Computed values

Within r²SCAN, Sr2CdGe2OS6 [P-421m] is found to have an elastic stiffness c44 of 14.71 GPa, a ν (Hill average) of 0.315, a longitudinal sound velocity vl (polycrystalline) of 4.379 km s⁻¹, a speed of sound (shear waves, polycrystal) of 2.276 km s⁻¹ and a Debye temperature (elastic) of 261.8 K. A neutral Pd vacancy (V_Pd) (site 4 of 4) in Pd9Ni2Te [P4/mmm, no. 123] (24-atom simulation cell) was studied in GGA-PBEsol (remark: doubtful), where its net spin magnetisation per cell equals 5.197 μ_B.